DFT results

o-hafnium oxide (space group No. 29), Ti_Hf–Si_Hf, charge -3, spin 3/2, about C1 symmetry, nucleus: O with 3 Hf at 2.07 to 2.18 Å, 4.56 Å from the atom with the most spin; r²SCAN on HSE06 geometries (remark: a state with opposed spins is lower; the ground state is unsure; the electron may be partly the host's own; in a test radical the isotropic part was over 25% off the all-electron value); isotropic hyperfine parameter a for ¹⁷O -8.47 MHz; anisotropic ¹⁷O hyperfine coupling constant b (A∥ = a + 2b) -1.06 MHz
alpha-alumina (space group No. 167), N_O–Mg_Al, charge 0, spin 1, about C1 symmetry, nucleus: O with 4 Al at 1.86 to 1.99 Å, 2.58 Å from the atom with the most spin; DD-PBE0 on HSE06 geometries; isotropic hyperfine parameter a for ¹⁷O -6.57 MHz; anisotropic ¹⁷O hyperfine coupling constant b (A∥ = a + 2b) -4.64 MHz; ¹⁷O quadrupole coupling constant 2.06 MHz; net unpaired spin inside the atomic Voronoi polyhedron 0.047 electrons